Formula	Symmetry	System	Functional	Ionization potential [eV]
(010) Mg3ZnO4 surface	C2/m, #12	4.5 Å thick film	HSE06@PBE	5.63